DFT results

Crystal; Symmetry; Functional; Remark; Formation energy [eV/atom]
lead mercury sulfide PbHgS2; R-3m; DFT (PBEsol); doubtful: it includes the strain energy of another functional's geometry; -0.29